Calculated properties

With MS0, we obtain for Mn2Si3Ge in Amm2 (remark: doubtful: it includes the strain energy of another functional's geometry) an energy of mixing from MnSi2 and MnGe2 in the I4/mmm structure of 25.91 meV/atom.

Calculations on ordered MnSi0.5Ge1.5 in Amm2 with PBEsol (remark: not the ground state) yield an energy of mixing from MnSi2 and MnGe2 in the I4/mmm structure of 28.64 meV/atom.